With r2SCAN meta-GGA, we obtain for Ni5PdAgBi (Amm2) a density of 11.00 g/cm³, a mean distance to the nearest neighbour of 2.587 Å, a lattice constant a of 3.822 Å, a lattice constant b of 7.405 Å, a lattice constant c of 7.645 Å and a mean distance from Pd to its 12 nearest neighbours of 2.694 Å.
With r2SCAN meta-GGA, we obtain for La2Cu4As3P (Amm2) a density of 7.152 g/cm³, a mean distance to the nearest neighbour of 2.540 Å, a lattice constant a of 5.665 Å, a lattice constant b of 5.659 Å, a lattice constant c of 11.41 Å and a mean distance from P to its 4 nearest neighbours of 2.330 Å.
Calculations on Mg3SeTe2 (Cm) with HSE06 hybrid DFT yield a density of 3.636 g/cm³, a mean distance to the nearest neighbour of 2.653 Å and a mean distance from Se to its 4 nearest neighbours of 2.601 Å.
Calculations on InGa2S2Se (Cm) with r²SCAN+D3(BJ) yield a density of 4.449 g/cm³, a mean distance to the nearest neighbour of 2.400 Å, a lattice constant a of 17.01 Å, a lattice constant b of 3.709 Å, a lattice constant c of 9.707 Å and a β of the conventional cell of 104.4 °.
Calculations on ordered Ga2AlP0.5Sb1.5Bi (P1) with r2SCAN meta-GGA yield a density of 5.600 g/cm³, a mean distance to the nearest neighbour of 2.559 Å, a lattice constant a of 7.443 Å, a lattice constant b of 7.445 Å, a lattice constant c of 8.282 Å and a mean distance from Sb to its 4 nearest neighbours of 2.664 Å.
Calculations on Hf3ZrZn2In5 (Pm) with r2SCAN meta-GGA yield a density of 9.813 g/cm³, a mean distance to the nearest neighbour of 2.803 Å, a lattice constant a of 7.496 Å, a lattice constant b of 3.164 Å, a lattice constant c of 9.536 Å and a β of the conventional cell of 94.90 °.
Calculations on Zr4CoNiPt2 (Pm) with r2SCAN meta-GGA yield a density of 10.16 g/cm³, a mean distance to the nearest neighbour of 2.661 Å, a lattice constant a of 5.374 Å, a lattice constant b of 4.220 Å, a lattice constant c of 6.290 Å and a β of the conventional cell of 90.20 °.
Calculations on Sr5V4O15 (P-3m1) with HSE06 hybrid DFT yield a density of 5.168 g/cm³, a mean distance to the nearest neighbour of 1.962 Å, a lattice constant a of 5.423 Å, a lattice constant c of 11.12 Å and a mean distance from V to its 3 nearest neighbours of 1.735 Å.
Calculations on Sr2Ca3Bi2O2 (P-4m2) with r2SCAN meta-GGA yield a density of 5.236 g/cm³, a mean distance to the nearest neighbour of 2.616 Å, a lattice constant a of 4.937 Å, a lattice constant c of 9.698 Å, a mean distance from Sr to its 2 nearest neighbours of 2.508 Å and a mean distance from Ca to its 2 nearest neighbours of 2.416 Å.
With HSE06 hybrid DFT, we obtain for Rb3Li3Zn2CdS6 (F222) a density of 3.452 g/cm³, a mean distance to the nearest neighbour of 2.625 Å, a lattice constant a of 5.755 Å, a lattice constant b of 13.78 Å, a lattice constant c of 17.29 Å and a mean distance from Cd to its 4 nearest neighbours of 2.557 Å.
Calculations on Sc4Ta3NbO16 (C2) with r2SCAN meta-GGA yield a density of 6.321 g/cm³, a mean distance to the nearest neighbour of 1.950 Å, a lattice constant a of 9.592 Å, a lattice constant b of 11.40 Å, a lattice constant c of 7.029 Å and a β of the conventional cell of 132.9 °.
Calculations on LaCe3Co2Ni2N2 (Fmmm) with DFT (PBEsol) yield a density of 7.968 g/cm³, a mean distance to the nearest neighbour of 2.295 Å, a lattice constant a of 7.111 Å, a lattice constant b of 9.700 Å, a lattice constant c of 9.940 Å and a mean distance from La to its 2 nearest neighbours of 2.565 Å.